Simulation summary

r2SCAN-D4//ωB97X-D3(BJ) run on gas-phase dissociative electron attachment e⁻ + P(iPr)Cl2 → PCl2⁻ + iPr (remark: not checked against measurements) finished: thermochemical onset at 0 K = 1.05 eV
CCSD(T)//ωB97X-D3(BJ) run on gas-phase ion-pair formation e⁻ + GaMe(OEt) → Ga(OEt)⁺ + CH3⁻ + e⁻ (remark: not checked against measurements) finished: thermochemical onset at 0 K = 9.85 eV
PBE0-D3(BJ)//ωB97X-D3(BJ) run on reaction NiOI(g) + e⁻ → NiI⁺(g) + O(g) + 2e⁻ (remark: not checked against measurements; a ground state's spin is unsure) finished: thermochemical onset at 0 K = 11.65 eV
ωB97M-V//ωB97X-D3(BJ) run on gas-phase dissociative ionization e⁻ + Mo(NtBu)H2 → Mo(NtBu)H + H⁺ + 2 e⁻ (remark: not checked against measurements) finished: thermochemical onset at 0 K = 16.30 eV